According to r2SCAN, CaPd4Sb2 in P42/mnm has an average Bader charge of Ca of 1.43 e, an average Bader charge of Pd of -0.37 e and an average Bader charge of Sb of 0.03 e.
According to r2SCAN, Mg₃Pt₅ in Pbam has a dNN(Mg–Pt) of 2.70 Å.
According to r2SCAN, Bi₃O₃(AsO₄) in R3m has an average Bader charge of Bi of 1.98 e, an average Bader charge of As of 2.80 e and an average Bader charge of O of -1.25 e.
At the r2SCAN+U shifted to the HSE06 gap level, Cs₃Co₂F₉ in C2/c shows a refractive index for 589 nm light polarised at an angle of 32° to the a-axis of 1.56, a refractive index nb at 589 nm of 1.57 and a principal refractive index at 589 nm (axis inclined 36° to c) of 1.60.
According to HSE06, KPd₂F₅ in Pnma has a calculated Eg (direct) of 2.76 eV.
According to r2SCAN+rVV10, 119Sn Mössbauer spectroscopy of Li₂PbSnI₆ in R3 has an isomeric shift of Sn referred to CaSnO₃ or SnO₂ of 4.01 mm/s, a quadrupolar splitting for Sn of 0.01 mm/s, a tin electric field gradient (Vzz) of -0.176 ×10²¹ V/m² and an EFG asymmetry (Sn) of 0.00.
According to r2SCAN, Dy₂Ni₂Sn in P4/mbm has a B0 of 95 GPa.
According to r2SCAN, BaSn₃Ge in Cm has a formation enthalpy of -0.30 eV atom⁻¹.
According to r2SCAN, La₂AlRhO₆ in Fm3̄m has a volume of 11.5 Å3/atom.
At the r2SCAN level, Ta4Mo3Pt in Pmmm shows an interband imaginary permittivity ε″ at 0.5 eV of 61, an interband imaginary permittivity ε″ at 0.75 eV of 45, an interband imaginary permittivity ε″ at 1 eV of 43, an interband imaginary permittivity ε″ at 1.25 eV of 44, an interband imaginary permittivity ε″ at 1.5 eV of 40 and an interband imaginary permittivity ε″ at 2 eV of 36.
At the r2SCAN+rVV10 level, K₂LiBaBr₅ in Cmc2₁ shows an effective mass of electrons along the crystallographic a axis of 0.54 m₀, an electron m* (∥ c) of 0.64 m₀ and an effective mass of electrons along the crystallographic b axis of 1.3 m₀.
According to r2SCAN, K₂Sm₂IrO₇ in R3̄c has a mh (∥ ab) of 9.0 m₀ and a hole mass parallel to the c-axis of 17 m₀.
At the r2SCAN shifted to the HSE06 gap with spin–orbit coupling level, AgBiSnSe₃ in P2₁/m shows a calculated E_onset − Eg of 0.10 eV, a direct absorption edge (α = 10 μm⁻¹) of 1.33 eV, a direct optical absorption coefficient α at λ = 589 nm of 54 per μm and an ideal PCE at 0.5 μm absorber thickness (direct transitions only) of 27.8 %.
At the r2SCAN level, YbGa₂Ge₃ in Cmc2₁ shows a CIELAB lightness of 75, an a* value of 0.00, a b* of -5 and a C* (CIELAB color) of 5.
At the r2SCAN+U level, Tl₄MnPu₃O₁₂ in Im3̄m shows a plutonium 6d occupation number per atom of 1.7, an occupied Pu 6d band centre relative to the VBM of -4.22 eV, a plutonium 5f occupation number per atom of 4.7, an occupied Pu 5f band centre relative to the VBM of -2.17 eV, an oxygen 2p occupation number per atom of 4.6 and an occupied O 2p band centre relative to the VBM of -2.70 eV.
According to r2SCAN, cheremnykhite (Pb₃Zn₃V₂TeO₁₄) has a calculated Eg (direct) of 3.73 eV and a calculated energy gap including spin-orbit interaction of 3.24 eV. As measured, it has a band gap of 3.68 eV (trigonal).